formula & system & method & remark & result \\
\hline
SiO$_2$(101) (α-cristobalite, 4.9 single silanols/nm²) & band of the wag of NH2 bonded to Hf (one mode per cell) at the reacting site after the step O-HfI3* + NH3 → O-HfI2(NH2)* + HI (earlier: HfI4 binds at O-H and loses I as HI), lateral cell size 1.6 nm² & PBEsol & not checked against measurements; another conformer than in r2SCAN+rVV10; the product may have lower forms; less sure, as it couples to atoms that were held; rough, from few k-points & absolute IR intensity A per cell (E ∥ surface, both directions summed) 150 km/mol \\
Si(100)-(2×1), with one NH2 and one H on each dimer, and every NH2 on the same side of the row & band of the N-H stretch of weakly hydrogen-bonded NH bonded to two Si (one mode per cell) at the reacting site after the step N-H* + SiMe3(NMe2) → N-SiMe3* + HNMe2, 1.2 nm² cell & PBEsol & not checked against measurements; the product may have lower forms & out-of-plane IR intensity per cell 0.9 km/mol \\